DFT results

* YCuZn4 (P-6m2): DFT-r2SCAN D_calc 7.13 g/cm³, E_compound − E_competing phases -5 meV/atom, cohesive energy E_c 2.67 eV per atom, density of states at the Fermi energy 0.34 per eV per atom